Simulation summary

- GaCoS3 [R3m, rhombohedral]: hybrid DFT (HSE06) calculated minimum direct band gap 2.22 eV
- Ag5Au2In5S12O48 [P2/m, monoclinic]: hybrid DFT (HSE06) calculated electronic band gap E_g with SOC included 1.90 eV, mass density 4.06 g/cc, energy relative to the most stable decomposition products 25 meV per atom
- Au2ThCsSb2 [P63/mmc, hexagonal]: DFT (r2SCAN) mass density 8.76 g/cc, energy relative to the most stable decomposition products -35 meV per atom, cohesive energy 3.87 eV per atom, density of states at the Fermi level 0.38 per eV per atom
- (101)-oriented BeZn4S5 surface [I-4m2, tetragonal]: DFT (r2SCAN) surface energy per unit area 0.7 J/m2